Computed values

formula	space group	system	theory	N-W bond distance at the defect site [angstrom]
InGaZnO4	P2/m	N on O's site next to W on In's site, Ga and Zn ordered in rows, charge +2, Cs symmetry	HSE06 at r²SCAN's lattice	1.778